First-principles data

With LDA, we obtain for Mn4Fe3RuNi4Ga4 [P-43m] a bulk modulus K of 230 GPa.
With PBEsol, we obtain for Ti3Co2Cu [P-3m1] a bulk modulus K of 174 GPa.
With PBEsol, we obtain for ZrInSn [Cmcm] a bulk modulus K of 94 GPa.
Calculations on ordered In0.4Al0.6P0.6As0.4 [Cm] with SG4 yield a bulk modulus K of 74 GPa.
With r2SCAN, we obtain for ordered In0.5Al0.5Se [P-1] a bulk modulus K of 17 GPa.
Calculations on CuAsO4 [C2/c] with LC-ωPBE yield a bulk modulus K of 36 GPa.
With r2SCAN, we obtain for BeZnCuGaSe4 [I-4] a bulk modulus K of 72 GPa.
With SevenNet-l3i5 (machine-learned potential), we obtain for NiZnAs [P4/nmm] a bulk modulus K of 96 GPa.